Computed values

Compound	Symmetry	Method	Result
CoAl₂Br₈	C2/m	r2SCAN+U+rVV10	shortest Al–Br distance 2.26 angstrom; shortest Co–Br distance 2.59 angstrom
TaW₇	P4/mmm	r2SCAN	distance between nearest tungsten atoms 2.75 angstrom; shortest Ta–W distance 2.77 angstrom
C₁₁H₉CuIN₃O	P1̄	r2SCAN+rVV10	shortest O–H distance 0.98 angstrom; shortest C–H distance 1.08 angstrom; shortest C–N distance 1.29 angstrom; distance between nearest carbon atoms 1.38 angstrom; shortest Cu–N distance 2.01 angstrom; shortest H–I distance 2.49 angstrom
Cu₃PdBr₈	C2/m	r2SCAN+rVV10	shortest Cu–Br distance 2.41 angstrom; shortest Pd–Br distance 2.44 angstrom